DFT results

the reaction 3 Rh(acac)(CO)2(g) + 4/3 Si3H8(g) → Rh3Si4(s) + 3 CH3CCH(g) + 3 CH2CO(g) + 6 CO(g) + 23/6 H2(g) + 3 H2O(g), acac: acetylacetonate
functional: RPBE//rev-vdW-DF2
remark: this method missed its lab check, putting depositions too far uphill
ZPE-uncorrected reaction energy (electronic energies only): 6.77 eV
ΔG_rxn (200 °C, each gas at 1 bar): -3.95 eV
ΔG_rxn (300 °C, each gas at 1 bar): -5.97 eV
ΔG_rxn (400 °C, each gas at 1 bar): -7.99 eV

Ru(0001), with a quarter layer of O in hcp hollows (2×2), C atom (in C7H5O2Ru; bonded to H, 2 C and Ru; one of 5 alike) of reacted RuCpEt(CO)2 (split into C7H5O2Ru (on Ru) and C2H5 (on Ru)), coverage 0.99 per nm²
functional: PBEsol ΔSCF on r²SCAN+rVV10 geometries
remark: not checked against measurements; other products may be lower
core-level C 1s binding-energy shift (relative to C bonded to H, 2 C and Ru in gaseous RuCpEt(CO)2, after adding the adsorbate-free surface's work function): -0.83 eV

rutile-phase TiO₂ containing 2 Al in place of Ti and 1 vacant O site per 8 formula units, pseudomorphic (101) film on MoO₂, lowest-energy arrangement identified, space group P1, parent rutile axes, single-domain constant-strain response at 0 K
functional: DFT (LDA)
remark: the same calculation in r2SCAN+rVV10 missed its lab check; the cell is polar, so this may be a frozen ferroelectric's response; undoped rutile TiO2 comes out much too soft
mean static dielectric constant ε_0: 56.9
static ε_r perpendicular to the film surface: 66.7
static κ along the a axis: 32.1
static relative permittivity along the b axis: 36.7
static permittivity ε_c: 102

4H-SiC(0001), with one OH on each top Si atom, tricarbonyl(trimethylenemethane)ruthenium adsorbed, 0.98 nm² cell
functional: HSE06-D3(BJ)//r²SCAN+rVV10
remark: not checked against measurements; on the hexagonally stacked one of this polytype's two terraces
adsorption energy of the intact molecule, negative when bound: -0.50 eV

bare Si(100), with buckled dimers (p(2×2)), surface Si atom (bonded to 3 Si, and to C of the adsorbate; 0.4 Å below the adsorbate-free surface's top heavy atom) beside intact adsorbed acetic acid, coverage 0.85 per nm²
functional: r²SCAN+rVV10
length of the shortest silicon–silicon bond: 2.33 Å
largest bond length d(Si–Si): 2.34 Å
Si–C bond length to the adsorbate: 2.03 Å

one additional F atom incorporated in an amorphous WN matrix, mean across simulation boxes, uncorrected for zero-point motion
functional: PBEsol on rescaled r²SCAN geometries
remark: not checked against measurements; a cell of the glass isn't fully settled; a learned potential made the glass
lowest site solution energy per atom referenced to gaseous F₂: -2.52 eV

methylated amorphous SiO₂ with 2.8 Si-CH₃/nm² and 1.4 OH/nm² (model of SiOCH), reaction O-H* + HfCl4 → O-HfCl3* + HCl at a full inhibitor layer of butylphosphonic acid (bound by BuPO3H2 + OH* → PC4H10O3* + H2O; 0.7 per nm²), 1.45 nm² supercell
functional: r²SCAN+rVV10
remark: one patch of a glass that a learned potential made; the slab may have a lower form
reacting H-Cl distance at the transition state: 1.43 Å
reacting Hf-O distance at the transition state: 2.02 Å
reacting O-H distance at the transition state: 1.41 Å
reacting Hf-Cl distance at the transition state: 2.77 Å

a-Ga-Zn-O (cation ratio Ga:Zn = 1:2), O atom (bonded to 1 Ga and 2 Zn; to 1 Ga and 3 Zn without the defect; 3.39 Å from the defect) at an O vacancy holding one H (charge -1; as H on metal; the missing O was bonded to 1 Ga and 3 Zn; nearest metals Zn at 1.5 Å, Zn at 1.6 Å, Zn at 1.8 Å, Zn at 2.0 Å and Zn at 3.3 Å)
functional: LAK on r²SCAN geometries
remark: such values missed their lab check; a learned potential made the glass; metals trap two of the electrons, and in HSE06 such forms are almost never as stable as charge +1
¹⁷O QCC (C_Q): 4.60 MHz